[r²SCAN with semicore states] Ga-Zn-O in the amorphous phase (Ga:Zn at. ratio 5:1), O atom (bonded to 2 Ga and 1 Zn at 1.83 to 1.97 Å) (the higher in coupling of 2 such), melt-quench model no. 7, without defects (remark: such values missed their lab check; a learned potential made the glass): nuclear quadrupole coupling constant C_Q of ¹⁷O = 5.45 MHz
[r²SCAN with semicore states] In-Ga-O in the amorphous phase (In:Ga at. ratio 3:1), O atom (bonded to 4 In at 2.10 to 2.46 Å), melt-quench model no. 5, without defects (remark: such values missed their lab check; a learned potential made the glass): nuclear quadrupole coupling constant C_Q of ¹⁷O = -2.12 MHz
[HSE06 on r²SCAN geometries] amorphous InGaZnO4, O atom (bonded to 1 In and 2 Zn; 3.78 Å from the defect) at an O vacancy holding one H (charge -1; as H on metal; the missing O was bonded to 2 Ga and 1 Zn; nearest metals Ga at 1.5 Å, Ga at 1.5 Å, Zn at 2.0 Å, Zn at 3.8 Å and In at 3.8 Å) (remark: such values missed their lab check; a learned potential made the glass; metals trap two of the electrons, and in HSE06 such forms are almost never as stable as charge +1): nuclear quadrupole coupling constant C_Q of ¹⁷O = 5.25 MHz
[LAK on r²SCAN geometries] amorphous 1:2:1 indium-gallium-zinc oxide, O atom (bonded to 2 In and 1 Ga at 1.79 to 2.25 Å), melt-quench model no. 5, without defects (remark: such values missed their lab check; a learned potential made the glass): nuclear quadrupole coupling constant C_Q of ¹⁷O = 4.37 MHz
[r²SCAN with semicore states] amorphous In-Ga-Zn oxide (In:Ga:Zn = 5:1:6), O atom (bonded to 3 In and 1 Zn at 1.97 to 2.21 Å), defect-free, quenched sample 7 (remark: such values missed their lab check; a learned potential made the glass; the sign means little, as η is near 1): nuclear quadrupole coupling constant C_Q of ¹⁷O = -1.67 MHz
[LAK on r²SCAN geometries] amorphous 10:1:1 indium-gallium-zinc oxide, O atom (bonded to 3 In; 3.13 Å from the defect) at interstitial H (charge -1; as a hydroxyl; nearest metals Ga at 2.5 Å, In at 2.7 Å, In at 2.9 Å, In at 2.9 Å and In at 2.9 Å) (remark: such values missed their lab check; a learned potential made the glass; metals trap two of the electrons, and in HSE06 such forms are almost never as stable as charge +1): nuclear quadrupole coupling constant C_Q of ¹⁷O = 4.21 MHz
[r2SCAN] In-Ga-O in the amorphous phase (In:Ga at. ratio 1:5), O atom (bonded to 3 Ga; 1.97 Å from the defect) at an O vacancy (charge +2; the missing O was bonded to 3 Ga; nearest metals Ga at 1.8 Å, Ga at 2.0 Å, Ga at 2.3 Å, Ga at 2.5 Å and Ga at 3.2 Å) (remark: such values missed their lab check; a learned potential made the glass; includes a lasting rearrangement of the glass): nuclear quadrupole coupling constant C_Q of ¹⁷O = -4.14 MHz, quadrupolar asymmetry parameter η_Q = 0.83
[LAK on r²SCAN geometries] amorphous 2:1:3 indium-gallium-zinc oxide, O atom (bonded to 3 In and 1 Zn; 3.86 Å from the defect) at interstitial H (charge -1; as H on metal; nearest metals Zn at 1.9 Å, In at 1.9 Å, Zn at 2.1 Å, Zn at 2.2 Å and In at 3.4 Å) (remark: such values missed their lab check; a learned potential made the glass; usually not the lowest form at this charge; includes a lasting rearrangement of the glass): nuclear quadrupole coupling constant C_Q of ¹⁷O = 2.44 MHz
[LAK on r²SCAN geometries] amorphous In-Zn oxide (In:Zn = 5:1), O atom (bonded to 4 In at 2.11 to 2.49 Å) (the lower in coupling of 2 such), defect-free, quenched sample 5 (remark: such values missed their lab check; a learned potential made the glass; the sign means little, as η is near 1): nuclear quadrupole coupling constant C_Q of ¹⁷O = -2.61 MHz
[r2SCAN] Ga-Zn-O in the amorphous phase (Ga:Zn at. ratio 2:1), O atom (bonded to 1 Ga and 3 Zn; 3.91 Å from the defect) at interstitial H (charge +1; as a hydroxyl; nearest metals Zn at 2.3 Å, Ga at 2.4 Å, Zn at 2.5 Å, Ga at 2.7 Å and Ga at 3.2 Å) (remark: such values missed their lab check; a learned potential made the glass; includes a lasting rearrangement of the glass): nuclear quadrupole coupling constant C_Q of ¹⁷O = 1.77 MHz, quadrupolar asymmetry parameter η_Q = 0.76
[r2SCAN] amorphous 1:4:1 indium-gallium-zinc oxide, O atom (bonded to 3 Ga; 2.80 Å from the defect) at an O vacancy holding one H (charge -1; as H on metal; the missing O was bonded to 1 In, 2 Ga and 1 Zn; nearest metals Ga at 1.7 Å, Zn at 2.1 Å, In at 2.3 Å, Ga at 2.6 Å and Ga at 3.4 Å) (remark: such values missed their lab check; a learned potential made the glass; metals trap two of the electrons, and in HSE06 such forms are almost never as stable as charge +1; includes a lasting rearrangement of the glass): nuclear quadrupole coupling constant C_Q of ¹⁷O = 6.21 MHz, quadrupolar asymmetry parameter η_Q = 0.12
[LAK on r²SCAN geometries] amorphous 1:3:6 indium-gallium-zinc oxide, O atom (bonded to 3 Ga; to 2 Ga and 1 Zn without the defect; 1.95 Å from the defect) at an O vacancy (charge +2; the missing O was bonded to 2 Ga and 1 Zn; nearest metals Ga at 1.6 Å, Ga at 2.0 Å, Zn at 2.4 Å, Ga at 3.3 Å and Zn at 3.3 Å) (remark: such values missed their lab check; a learned potential made the glass; includes a lasting rearrangement of the glass): nuclear quadrupole coupling constant C_Q of ¹⁷O = 6.53 MHz
[HSE06 on r²SCAN geometries] Ga-Zn-O in the amorphous phase (Ga:Zn at. ratio 1:1), O atom (of a hydroxyl; neighbours Ga at 1.83 Å (which has 4 O), Ga at 2.04 Å (5 O); H at 0.968 Å; 0.97 Å from the defect) at an O vacancy holding two H (charge +2; as one H on metal and a hydroxyl; the missing O was bonded to 2 Ga and 1 Zn; nearest metals Ga at 1.7 Å, Ga at 1.9 Å, Zn at 2.3 Å, Zn at 2.7 Å and Ga at 3.4 Å) (remark: such values missed their lab check; a learned potential made the glass): nuclear quadrupole coupling constant C_Q of ¹⁷O = 7.68 MHz, quadrupolar asymmetry parameter η_Q = 0.76
[r2SCAN] Ga2O3 (amorphous), O atom (neighbours Ga at 1.80 Å (which has 4 O), Ga at 1.84 Å (4 O), Ga at 2.10 Å (5 O); 2.5 Å from the defect) at an O vacancy (charge 0; the missing O was bonded to 4 Ga; nearest metals Ga at 1.2 Å, Ga at 1.7 Å, Ga at 2.2 Å, Ga at 2.5 Å and Ga at 3.5 Å) (remark: such values missed their lab check; a learned potential made the glass): nuclear quadrupole coupling constant C_Q of ¹⁷O = -5.75 MHz, quadrupolar asymmetry parameter η_Q = 0.82
[HSE06 on r²SCAN geometries] In-Zn-O in the amorphous phase (In:Zn at. ratio 1:5), O atom (bonded to 4 Zn; 3.19 Å from the defect) at an O vacancy (charge +2; the missing O was bonded to 4 Zn; nearest metals Zn at 2.2 Å, Zn at 2.2 Å, Zn at 2.3 Å, Zn at 2.6 Å and In at 2.9 Å) (remark: such values missed their lab check; a learned potential made the glass): nuclear quadrupole coupling constant C_Q of ¹⁷O = 4.78 MHz
[LAK on r²SCAN geometries] amorphous 1:1:4 indium-gallium-zinc oxide, O atom (bonded to 1 In, 1 Ga and 2 Zn; 3.67 Å from the defect) at an O vacancy holding one H (charge +1; as H on metal; the missing O was bonded to 1 Ga and 2 Zn; nearest metals Ga at 1.8 Å, Zn at 2.1 Å, Zn at 2.8 Å, Zn at 3.2 Å and Zn at 3.3 Å) (remark: such values missed their lab check; a learned potential made the glass): nuclear quadrupole coupling constant C_Q of ¹⁷O = 2.60 MHz